Computed values

Formula  Case  Theory  Remark  Solute segregation energy to the lowest-energy site from a substitutional site in bulk Rh (negative if bound) [eV]
F at the Σ5 (001) twist grain boundary in fcc Rh  one solute atom per 0.72 nm²  RPBE  the same calculation in r2SCAN missed its lab check  -1.26